Computed values

optB88-vdW//r2SCAN+rVV10 gives the reaction Ru(tmm)(CO)3 → C7H5O3Ru* + H* (by C-H scission; Ru(tmm)(CO)3 = tricarbonyl(trimethylenemethane)ruthenium) at a full inhibitor layer of butanethiol (bound by BuSH → C4H9S* + ½ H2; 5.9 per nm²) on clean (110) facet of Mo (1.54 nm² cell) (remark: not checked against measurements; from a constrained structure, not a true saddle; the inhibitors move aside, over an unknown barrier) a transition-state energy (relative to the separated reactants) of 3.60 eV, an activation barrier (from the adsorbed state) of 4.07 eV and a shift of the transition-state energy by the inhibitor (inhibited less uninhibited surface, each at its best site) of 7.88 eV.
optB86b-vdW on r2SCAN geometries predicts that W_Si in MoSi₂ in I4/mmm (rich limits set by the pure elements or spontaneous vacancies, ignoring other compounds) (remark: not checked against measurements; may not be converged with the cell's size) has a solution energy (Mo-rich, W from bulk W) of 2.81 eV and a solution energy (Si-rich, W from bulk W) of 3.50 eV.
DFT (PBEsol) predicts that a periodically ordered alloy containing 1 Ti_Si per 16 Si lattice sites in Si in Fd3̄m (neutral Si15Ti cell of symmetry F-43m, in tension along [111], other stresses relaxed) (remark: not checked against measurements; earlier instabilities weren't tested) has an ideal tensile strength (first peak of the true stress) of 16.6 GPa, an engineering tensile strain at the peak stress of 18.6 % and a change in the ideal tensile strength from the pure host's of -17.8 %.
r2SCAN+rVV10 gives a wurtzite AlN(0001) film sandwiched between two Nb(110) electrodes under short-circuit boundary conditions (8 cation planes thick, bcc Nb strained to fit the film, abrupt single-domain model) (remark: not checked against measurements) an out-of-plane zero-field polarization of the structure in the film's middle (counted from the layered hexagonal structure) of 136.6 μC/cm², an electric displacement field in the film's middle of 138.0 μC/cm², an out-of-plane strain in the film's middle (relative to the bulk at the same in-plane lattice) of 0.0 % and a mean out-of-plane polar cation-anion offset in the bulk of 0.59 Å.
PBEsol + Boltzmann transport with a constant mean free path predicts that Lu2Ni12As7 in P-6 (r2SCAN structure) (remark: the same calculation in r2SCAN missed its lab check; so anisotropic that a polycrystal's value can lie far from the mean) has an ordinary weak-field Hall coefficient at 295 K (negative if electron-like) (field along a) of 4.73 ×10⁻¹⁰ m³/C, an ordinary weak-field Hall coefficient at 295 K (negative if electron-like) (field along c) of 16.3 ×10⁻¹⁰ m³/C and an ordinary weak-field Hall coefficient at 295 K (negative if electron-like) (averaged over directions) of 8.60 ×10⁻¹⁰ m³/C.
PBEsol ΔSCF on r2SCAN+rVV10 geometries predicts that an O atom (in C2F3O2; bonded to C, and to Hf of the surface; one of 2 alike) of the adsorbed product of the step OH* + CF3COOH → O2CCF3* + H2O on monoclinic HfO₂(1̄11) hydroxylated to 2.3 bridged and 2.3 terminal OH groups/nm² (coverage 0.76 per nm²) (remark: its lab check passed, but had no case like this; the product may have lower forms) has a core-level O 1s binding energy (from the vacuum level of the adsorbate-free surface, calibrated to one measured line) of 537.61 eV and a core-level O 1s binding-energy shift (relative to the substrate's own line) of 2.26 eV.
HSE06-D3(BJ)//r2SCAN+rVV10 gives the reaction Ti(OCH3)3* + CH3OH(g) → Ti(OCH3)4* + H* (on O) at a top Ti atom (originally bonded to 5 O) on bare (110) surface of rutile TiO₂ (1.15 nm² cell) (remark: not checked against measurements; a state may be metastable; sensitive to the slab's thickness) a reaction energy of the ligand's uptake of -0.75 eV.
LAK on r2SCAN geometries predicts that an O atom (bonded to 1 In and 3 Zn; 3.29 Å from the defect) at an O vacancy (charge 0; the missing O was bonded to 3 In and 1 Zn; nearest metals In at 1.2 Å, Zn at 2.1 Å, In at 2.3 Å, In at 3.1 Å and In at 3.2 Å) in In-Zn-O in the amorphous phase (In:Zn at. ratio 1:2) (remark: such values missed their lab check; a learned potential made the glass; the structure isn't a minimum in HSE06) has a quadrupole coupling C_Q of ¹⁷O of 1.10 MHz.
rev-vdW-DF2 gives SiH₂Cl on (010)-oriented NiSi with a mixed Ni/Si terminating layer (crystal axes chosen so that b < a < c) (remark: this method missed its lab check; some starts fell apart, so it may be short-lived) a formation energy (against SiH4(g), HCl(g) and H2(g)) of -1.79 eV.
r2SCAN+rVV10 predicts that Pca2₁ ZrO₂ with 6.25% Al on cation sites, compensated by vacancies on 1.56% of O sites (stress-free, one quasi-random Zr30Al2O63 cell, single domain, axis 1 the long one and 3 along the polarization as counted from fluorite) (remark: not checked against measurements) has an elastic constant C44 of 69 GPa, an elastic constant C55 of 51 GPa and an elastic constant C66 of 93 GPa.
DFT (PBEsol) predicts that N substituting for Si in an off-center position in LuSi in Cmcm (remark: not checked against measurements) has a formation energy relative to that of N's most stable site (extreme Lu-rich limit, where a native defect costs no energy) of 0.00 eV, a formation energy relative to that of N's most stable site (extreme Si-rich limit, where a native defect costs no energy) of 2.78 eV and a formation energy relative to that of N's most stable site (chemical potentials midway between their two extremes) of 1.01 eV.
r2SCAN meta-GGA gives a Ga atom (bonded to 4 O; 2.87 Å from the defect) at interstitial H (charge +1; as a hydroxyl; nearest metals In at 2.5 Å, Zn at 2.6 Å, In at 2.6 Å, Zn at 2.7 Å and Ga at 2.9 Å) in amorphous InGaZnO4 of low density (5.53 g/cm³) (remark: not checked against measurements; a learned potential made the glass; includes a lasting rearrangement of the glass; without the cell's charged background, about 0.2 eV higher per unit of positive charge; with the core hole its sign may differ) an initial-state Ga 1s binding-energy shift (relative to its element's mean in the defect-free film) of 0.22 eV and an initial-state Ga 1s binding-energy shift (relative to the same atom without the defect) of 0.20 eV.